Simulation summary

| Crystal | Space group | System | Theory | Mean Mg–Si distance over 4 neighbors of the defect Mg atom in a 64-site cell with one k-point [Å] |
|---|---|---|---|---|
| diamond cubic Si | Fd-3m | interstitial Mg, charge +2, Td symmetry | HSE06 at r²SCAN's lattice | 2.499 |